Computed values

| Formula | Space group | Method | Result | experiment |
|---|---|---|---|---|
| Sn2Te3I4 | P-3m1 | r²SCAN, averaged at 300 K | average hole effective mass 1.72 m0 | - |
| rock-salt CdS | Fm-3m | r²SCAN, averaged at 300 K | average hole effective mass 0.52 m0 | CdS (P63mc): hole mass = 0.8 m_e (300 K) |
| inverse perovskite Sr3SbN | - | r²SCAN+rVV10, averaged at 300 K | average hole effective mass 0.45 m0 | - |
| Ca2H3Br | P-3m1 | r²SCAN+rVV10, averaged at 300 K | average hole effective mass 0.28 m0 | - |
| LiMnBr3 | R-3 | r²SCAN+U, averaged at 300 K | average hole effective mass 4.30 m0 | - |
| ZnLu2S4 | Fd-3m | a calculation of effective masses (r²SCAN on HSE06's structure, without spin-orbit coupling) | average hole effective mass 0.89 m0; conduction-band density of states effective mass 0.26 m0; electron effective mass in the lightest direction 0.27 m0; heaviest principal electron mass 0.27 m0; splitting between the lowest and next conduction bands at the conduction band minimum 1.47 eV; hole density-of-states effective mass 2.05 m0 | - |
| Ag2BrCl | R-3m | r²SCAN, averaged at 300 K | average hole effective mass 0.72 m0 | - |
| Ba3H4S5 | P-3m1 | a calculation of effective masses (r²SCAN on HSE06+D3's structure, without spin-orbit coupling) | average hole effective mass 2.70 m0; conduction-band density of states effective mass 2.00 m0; electron effective mass in the lightest direction 0.71 m0; heaviest principal electron mass 1.95 m0; splitting between the lowest and next conduction bands at the conduction band minimum 0.78 eV; hole density-of-states effective mass 4.02 m0 | - |
| Ca4LiSb2N | I-4m2 | r²SCAN, without spin-orbit coupling, averaged at 300 K | average hole effective mass 0.33 m0 | - |
| Ga2CrS4 | C2/m | r²SCAN+rVV10, averaged at 300 K | average hole effective mass 3.31 m0 | - |
| Ag2Ga2Se3S | C2 | a calculation of effective masses (r²SCAN on HSE06's structure, without spin-orbit coupling) | average hole effective mass 0.66 m0; conduction-band density of states effective mass 0.12 m0; electron effective mass in the lightest direction 0.12 m0; heaviest principal electron mass 0.14 m0; splitting between the lowest and next conduction bands at the conduction band minimum 1.91 eV; hole density-of-states effective mass 0.82 m0 | - |
| Zn2CaP2 | P-3m1 | r²SCAN, averaged at 300 K | average hole effective mass 0.38 m0 | - |
| FeAgSe2 | Pna21 | r²SCAN+rVV10, averaged at 300 K | average hole effective mass 0.60 m0 | - |
| Na5AlS4 | P-42m | a calculation of effective masses (r²SCAN on HSE06's structure, without spin-orbit coupling) | average hole effective mass 2.90 m0; conduction-band density of states effective mass 0.35 m0; electron effective mass in the lightest direction 0.35 m0; heaviest principal electron mass 0.36 m0; splitting between the lowest and next conduction bands at the conduction band minimum 1.50 eV; hole density-of-states effective mass 4.77 m0 | - |
| BaHf(BO3)2 | R-3 | r²SCAN, averaged at 300 K | average hole effective mass 3.40 m0 | - |
| ilmenite-type SnTiO3 | R-3 | r²SCAN, averaged at 300 K | average hole effective mass 0.48 m0 | - |